Computed values

crystal  space group  system  method  result
CaHgSn(10-10) surface  P6_3mc, #186  d_slab = 16.6 Å  HSE06  theoretical band gap 0.00 eV
LaPt5Sb  P-1, #2  neutral vacant La site (20-fold site), 42-site supercell  optPBE-vdW  density of states within about 0.4 eV of the Fermi level 0.641 states/eV per atom
TiMo3S2Se6  Cm  N substituting for S (next to 3 Mo), 1 in 4  HSE06+D3(BJ)  substitution energy 2.46 eV
NaICl2  R-3m  Te substituting for I, 1 in 7  r²SCAN  net spin moment of the cell 0.998 μB; largest spin moment on one atom 0.452 μB